DFT results

Crystal  Space group  Theory  n-type pinning energy below the CBM [eV]  p-type Fermi-level pinning energy above the valence-band maximum [eV]
BaZn2P2  Pnma  the study of doping limits (r2SCAN+rVV10, against HSE06's band edges)  -0.18  -0.72